Simulation summary

Calculations on the reaction Ru(PhEt)(Et-chd·H)* + H2 → Ru(Et-chd·H)(H2)* + PhEt (with further changes of bonds) on methylated amorphous SiO2 (a model of SiOCH), with 2.8 Si-CH3 and 1.4 OH per nm², carrying the product of O-H* + Ru(PhEt)(Et-chd) → O-Ru(PhEt)(Et-chd·H)* (1.45 nm² cell, gas at 10 Pa) with transition-state theory on ωB97M-V//r2SCAN+rVV10 (remark: not checked against measurements; a lower path may exist; a structure isn't fully relaxed; an unconfirmed saddle; one patch of a glass that a learned potential made; other bonds change too; the saddle may be that of another motion; the slab may have a lower form; with estimated vibrations) yield a log10 of the net rate per site in s⁻¹ at 150 °C, ignoring competing reactions of -11.5, a log10 of the net rate per site in s⁻¹ at 250 °C, ignoring competing reactions of -8.7, a log10 of the net rate per site in s⁻¹ at 350 °C, ignoring competing reactions of -6.8 and a log10 of the net rate per site in s⁻¹ at 450 °C, ignoring competing reactions of -5.5.
Calculations on an O vacancy holding one H in amorphous Ga-Zn oxide (Ga:Zn = 1:1) (charge +1, with H bonded to Ga at 1.60 Å, Zn at 1.73 Å, and 2.68 Å from the nearest O) with r²SCAN (remark: a learned potential made the glass; this method's wavenumbers just missed their lab check) yield a wavenumber of the stiffest harmonic H mode of 1855 cm^-1 and a q_Bader(H) of -0.42 e.
Calculations on bilayer WSe2 (bottom)/MoSSe (top, S-Mo-Se going up) with stacking sequence AbA CaC (sites lettered from the bottom, anions in capitals, strained to a common lattice) with optB86b-vdW (remark: not checked against measurements; sensitive to the choice of valence shells) yield an energy difference ΔE with respect to the AbA BcB stacking order of 8.24 meV per unit cell and a vertical distance between the nearest atomic planes of adjacent layers of 3.119 Å.
Calculations on HCl* on the Ni-terminated δ-Ni2Si(100) surface (axes b < a < c) with optB88-vdW//rev-vdW-DF2 (remark: the same calculation in rev-vdW-DF2 missed its lab check on binding energies; some starts fell apart, so it may be short-lived) yield a Gibbs free energy change on adsorption (harmonic) at 200 °C and 10 Pa of 0.51 eV, a Gibbs free energy change on adsorption (harmonic) at 300 °C and 10 Pa of 0.70 eV and a Gibbs free energy change on adsorption (harmonic) at 400 °C and 10 Pa of 0.89 eV.
Calculations on a B atom (in BCl2; bonded to 2 Cl, and to O of the surface) of the adsorbed product of the step O-H* + BCl3 → O-BCl2* + HCl on (OH + H)/Ge(100)-(2×1) (one pair per dimer, all OH on one side of the row) (coverage 0.78 per nm²) with PBEsol ΔSCF on r2SCAN+rVV10 geometries (remark: not checked against measurements; the product may have lower forms; less sure, as electrons probably drifted into a level that the hole pulls down) yield a B 1s BE shift from B with 3 bonded Cl neighbors in BCl3 vapor of -2.76 eV.
Calculations on gaseous C2F4 (name: tetrafluoroethylene) with binary-encounter-Bethe (BEB) theory on Hartree-Fock orbitals with an ωB97M-V threshold (remark: not checked against measurements) yield a peak position of the electron-impact ionization cross section of 119 eV.
Calculations on the first transition state in the aqueous cleavage of the Si-N bond of Si(NH2)(OH)2-NH2 (a cluster model of silicon nitride) by acid hydrolysis with H3O⁺ (3 further explicit waters, etchant at 1 mol/L, associative path; at this point: Si-O forms) with B3LYP-D4/C-PCM yield a Si(central)–N(leaving) bond length of 1.845 Å, an unsigned wavenumber of the imaginary mode of 47 cm^-1, a r(Si–O, forming) of 3.041 Å and a bond angle between the attacking and departing groups of 175 °.
With r²SCAN, we obtain for monoclinic (P21/c) HfO2 with Ce on 6.25% of the cation sites (clamped to the polar phase's (001) plane at 0% biaxial strain, in its own lowest orientation, one quasi-random Hf30Ce2O64 cell) (remark: not checked against measurements) an average clamped static dielectric constant of 18.6, a static relative permittivity perpendicular to the film plane, strain held fixed, long axis along the normal and twofold axis lying in the plane of 15.9, a mean optical dielectric constant of 4.71, a minimum principal static dielectric constant (clamped, constant strain) of 15.5, an intermediate principal static κ at fixed strain of 19.9 and a highest principal static k value at fixed strain of 20.5.
Calculations on a Zn atom (bonded to 5 O; to 4 O without the defect; 3.23 Å from the defect) at an O vacancy (charge +2; the missing O was bonded to 3 In; nearest metals In at 2.1 Å, In at 2.3 Å, In at 2.9 Å, Zn at 2.9 Å and Zn at 3.1 Å) in amorphous InZnO_x (In/Zn = 1/5) with r²SCAN (remark: not checked against measurements; a learned potential made the glass; includes a lasting rearrangement of the glass; without the cell's charged background, about 0.2 eV higher per unit of positive charge; with the core hole its sign may differ) yield an initial-state Zn 1s core-level shift (CLS) from the mean Zn binding energy in the defect-free film of -0.27 eV and an initial-state chemical shift of the Zn 1s XPS binding energy from the same atom's defect-free value of -0.38 eV.
With r²SCAN, we obtain for an Mo atom dissolved interstitially in amorphous SiOCN with 11% H content (charge +3, mean over cells' lowest sites) (remark: this method missed its lab check; the glass is a bond-switching model) a minimum interatomic distance to Mo of 2.03 Å.
Calculations on the dissociation of adsorbed HCHO into adsorbed CH2 and O on the Ni/Si-terminated NiSi(111) surface with r2SCAN+rVV10//rev-vdW-DF2 (remark: the same calculation in rev-vdW-DF2 missed its lab check) yield an activation energy (Ea) relative to the adsorbed reactant state of 0.80 eV and an apparent activation barrier, referenced to the gas-phase reactant of -1.72 eV.
Calculations on the zinc–copper complex (Zn_Si–Cu_i) in Si-I (charge +1, spin 1, about C3v symmetry, nucleus: Cu with 1 Zn at 2.34 Å and 6 Si at 2.55 to 2.58 Å, part of the defect, 2.58 Å from the atom with the most spin) with PBEsol on HSE06 geometries (remark: the ground state is unsure; probably depends on the cell's size) yield an atomic spin population (Voronoi partitioning) of 0.078 electrons.
With r²SCAN, we obtain for a Si vacancy near the interface of SiO2 on the polar faces of 4H-SiC (3.8 Å into the 4H-SiC from interface 2, the C face, (000-1), of 4H-SiC against SiO2, at a site bonded to 4 C) (remark: one site in one model; a metastable level in HSE06; the defect moves or rebonds away from this site; the same calculation in HSE06 missed its lab check) a trap energy ET − EV for the +1/-1 transition, with EV of 4H-SiC of 1.44 eV.
With non-spin-polarized r2SCAN+rVV10//rev-vdW-DF2, we obtain for the loss of one F atom from adsorbed RuOF3 to the Ru(0001) surface, leaving RuOF2* and F* (remark: the same calculation in rev-vdW-DF2 missed its lab check; these minima needn't be the lowest) a forward barrier height from the neighboring reactant-side minimum to the saddle point of 0.092 eV and an Ea,rev from the local minimum directly following the TS of 0.594 eV.
Calculations on gaseous NiCl2(PH3) (name: dichloro(phosphine)nickel) with r2SCAN-D4//ωB97X-D3(BJ) (remark: not checked against measurements) yield an IP_vert of 9.12 eV, an adiabatic ionization energy (AIE) of 8.72 eV, a vertical electron affinity (VEA) of 2.15 eV, an adiabatic electron affinity EA_ad of 2.44 eV and a VDE of the anion of 2.68 eV.
Calculations on niobium substituting for aluminum (Nb_Al) in sapphire (Al2O3) (charge -1, 3 unpaired electrons, no free-carrier scattering, 1e20 defects/cm³, averaged over directions) with PBEsol (partly with r2SCAN force constants) + T-matrix and Boltzmann transport (remark: the same calculation in r2SCAN missed its lab check on dopants that give free carriers; the defect's scattering is probably a little low; leaves out scattering by the defect's spin or reorientation) yield a phonon thermal conductivity at 200 K of 41.4 W/m·K, a phonon thermal conductivity at 400 K of 19.6 W/m·K and a phonon thermal conductivity at 600 K of 13.5 W/m·K.
With r²SCAN, we obtain for an In atom (bonded to 5 O; 3.65 Å from the defect) at an O vacancy holding two H (charge 0; as two H on metals; the missing O was bonded to 4 In; nearest metals In at 2.1 Å, In at 2.4 Å, In at 2.7 Å, In at 2.8 Å and In at 3.5 Å) in amorphous form of In2O3 (remark: not checked against measurements; a learned potential made the glass; includes a lasting rearrangement of the glass; with the core hole its sign may differ) an initial-state In 1s core-level shift (CLS) from the mean In binding energy in the defect-free film of 0.16 eV and an initial-state chemical shift of the In 1s XPS binding energy from the same atom's defect-free value of -0.01 eV.
Calculations on a free-standing (100) film of 6 cation layers cut from β (C2/m) Ga2O3 (indexed on a 12.2 × 3.0 × 5.8 Å cell, bare) with r2SCAN+rVV10 (remark: not checked against measurements) yield a mean effective coordination number CN_eff for cation plane 1 from the top surface and its counterpart from the bottom surface of 4.5, a mean effective coordination number CN_eff for cation plane 2 from the top surface and its counterpart from the bottom surface of 4.9 and a mean effective coordination number CN_eff for cation plane 3 from the top surface and its counterpart from the bottom surface of 4.9.
Calculations on a Ga atom (with a share of the trapped electrons; neighbours O at 1.82, 1.85 and 1.87 Å; nearest metal In at 2.62 Å; 1.87 Å from the defect) at an O vacancy (charge 0; the missing O was bonded to 2 In and 1 Ga; nearest metals Ga at 1.9 Å, In at 1.9 Å, In at 2.4 Å, Zn at 3.3 Å and Zn at 3.4 Å) in amorphous InGaZnO4 with a low mass density of 4.75 g cm⁻³ with r²SCAN (remark: not checked against measurements; a learned potential made the glass; the structure isn't a minimum in HSE06; with the core hole its sign may differ) yield an initial-state Ga 1s core-level shift (CLS) from the mean Ga binding energy in the defect-free film of -0.08 eV and an initial-state chemical shift of the Ga 1s XPS binding energy from the same atom's defect-free value of -0.02 eV.
With rev-vdW-DF2, we obtain for the reaction SiH3CH3* → SiH2CH3* + H* on Si-terminated C54-TiSi2(111) (remark: this method missed its lab check; only an estimate, as no saddle converged) an activation energy (Ea) relative to the adsorbed reactant state of 0.03 eV and an apparent activation barrier, referenced to the gas-phase reactant of -0.40 eV.
Calculations on an F atom (bonded to 3 Mo of the surface) of adsorbed atomic F on Mo(110)-(2×1) with 0.5 ML of O in threefold hollow sites (coverage 0.89 per nm²) with RPBE ΔSCF on r2SCAN+rVV10 geometries (remark: its lab check passed, but had no case like this) yield an EB(F 1s) (EF = 0, calibrated to one experimental line) of 684.31 eV.
With LDA, we obtain for wurtzite AlN containing 16.7 at.% lutetium relative to total cations ((0001) film at -3% biaxial strain, one quasi-random Al40Lu8N48 cell) (remark: not checked against measurements) a longitudinal wave velocity along the c axis at constant electric displacement of 8.52 km/s.
With harmonic transition-state theory on r2SCAN+rVV10//rev-vdW-DF2, we obtain for the reaction NH2* → NH* + H* on Rh(211) (remark: the same calculation in rev-vdW-DF2 missed its lab check on barriers; the slab's lower magnetic state isn't used) a log10 of the forward rate constant in s⁻¹ at 200 °C of 1.7, a log10 of the forward rate constant in s⁻¹ at 300 °C of 3.7, a log10 of the forward rate constant in s⁻¹ at 400 °C of 5.2 and a common logarithm of the rate constant of the back reaction in s⁻¹ per site, at 300 °C and unit coverages of 4.0.
Calculations on a free-standing (101) film of 4 cation layers cut from rutile (P42/mnm) GeO2 (bare) with r2SCAN+rVV10 (remark: not checked against measurements) yield an E_surf (mean of both faces) of 2.1 J/m2, an energy difference ΔE relative to the bulk tetragonal rutile (P42/mnm) phase of 742.7 meV per cation and a magnitude of the vacuum-level step across the film of 0.00 eV.
With HSE06 band edges on the r2SCAN+rVV10 line-up, we obtain for tetragonal (P4mm) KNbO3(001) sandwiched between short-circuited Ag(001) electrodes (16 cation planes thick, ending in NbO2 below and KO above, fcc Ag strained to fit the film, abrupt single-domain model, polarized toward the top interface) (remark: this method missed its lab check; sensitive to the k-mesh; carriers spilled into the film in r2SCAN+rVV10, so barriers and fields reflect a pinned band edge, not the interface) an n-type Schottky barrier with polarisation pointing away from the interface of -0.38 eV, an electron Schottky barrier height with polarization pointing toward the interface of 0.89 eV, a p-type Schottky barrier with polarisation pointing away from the interface of 3.29 eV and a hole injection barrier at the electrode to which the polarization points of 2.03 eV.
With PBE0-D3(BJ)//ωB97X-D3(BJ), we obtain for e + Co(CO)2(NO)(OH2) → CO + Co(CO)(NO)(OH2)+ + 2e (dissociative ionization, gas phase) (remark: not checked against measurements) a thermodynamic threshold (T = 0 K) of 7.97 eV.
With harmonic transition-state theory on RPBE//rev-vdW-DF2, we obtain for the reaction WO(Cp)* → W(Cp)* + O* on W(110) (remark: the barrier may be too low, as DFT didn't follow the whole path) a log10 of the forward rate constant in s⁻¹ at 200 °C of 4.6, a log10 of the forward rate constant in s⁻¹ at 300 °C of 6.1, a log10 of the forward rate constant in s⁻¹ at 400 °C of 7.2 and a common logarithm of the rate constant of the back reaction in s⁻¹ per site, at 300 °C and unit coverages of 3.5.
With PBEsol, we obtain for Ti (P63/mmc) (in tension along [0001], other stresses relaxed) (remark: in r2SCAN the structure is unstable, or nearly so, even before it's strained; sensitive to the electronic smearing) a Cauchy stress at 27.5% tensile strain of 21.0 GPa, a Cauchy stress at 30% tensile strain of 22.4 GPa, a Cauchy stress at 32.5% tensile strain of 23.5 GPa, a Cauchy stress at 35% tensile strain of 24.4 GPa, a Cauchy stress at 37.5% tensile strain of 25.1 GPa and a Cauchy stress at 40% tensile strain of 25.6 GPa.
Calculations on an O atom (bonded to 2 In and 1 Ga; 3.99 Å from the defect) at an O vacancy (charge 0; the missing O was bonded to 3 In and 1 Zn; nearest metals Zn at 1.6 Å, In at 1.9 Å, In at 2.5 Å, In at 2.9 Å and In at 3.1 Å) in amorphous In-Ga-Zn oxide (In:Ga:Zn = 3:1:2) with r²SCAN (remark: not checked against measurements; a learned potential made the glass; it may ionize in a larger cell; with the core hole its sign may differ) yield an initial-state O 1s core-level shift (CLS) from the mean O binding energy in the defect-free film of 0.11 eV and an initial-state chemical shift of the O 1s XPS binding energy from the same atom's defect-free value of 0.09 eV.
With r2SCAN+rVV10, we obtain for hexafluorobutadiene adsorbed on AlN(0001), with NH2 on three in four of the top Al atoms and NH3 on the rest (coverage 1.00 per nm², intact) (remark: the slab has an unscreened polarization field; at best metastable, as a reacted form is lower in r2SCAN+rVV10) a Bader net charge on the adsorbed molecule or its fragments of -0.04 e and an adsorption-induced vacuum level shift of 0.06 eV.
With r2SCAN+rVV10, we obtain for the ligand transfer F* + Al(CH3)3 → CH3* + AlF(CH3)2, which hands CH3 to a top Zn atom (originally bonded to 4 F and 1 O) on fluorinated hexagonal wurtzite (P6_3mc) ZnO(10-10) with 11.9 F/nm² (1.34 nm² cell) (remark: the saddle may be that of another motion; the surface is metastable, as it has a lower form) a C-Zn separation at the saddle point (bond formed in the reaction) of 1.99 Å, an Al-F separation at the saddle point (bond formed in the reaction) of 1.76 Å, an Al-C separation at the saddle point (bond broken in the reaction) of 2.32 Å, a F-Zn separation at the saddle point (bond broken in the reaction) of 2.61 Å and a lower bound on the imaginary frequency of the transition state of 27 cm^-1.
Calculations on the aqueous [Fe(C2H3O2)(OH)(H2O)4]⁺ ion (octahedral, sextet, ligand bound by 1 carboxyl O; ligand, in any protonation state: acetate) with ωB97M-V/SMD//B3LYP-D4 with 12 explicit outer waters yield a sum of IAO charges on the outer-shell water molecules of 0.40 e.